Computed values

GGA-PBEsol predicts that NbW4C5 [#187] has a volume of 10.5 Å³/atom.